Simulation summary

Q: What does PET-OMat-S+D3(BJ) (machine-learned potential) give for ordered Mo₀.₇₅W₀.₂₅S₂ (Imm2) (biaxially strained by -2% in the (010) plane)?
A: The E_strained − E_unstrained is 11.85 meV per atom and the average in-plane normal stress (+ tensile, − compressive) is -5.521 GPa.

Task: estimate the PET-OMat-S (machine-learned potential) result for NaNiSe₂ (C2/c) (biaxially strained by +1% in the (001) plane) (remark: doubtful: it relaxed to a cell whose proportions differ from the given one's by over 8%).
Answer: E_strained − E_unstrained 0.891 meV per atom and average in-plane normal stress (+ tensile, − compressive) 0.637 GPa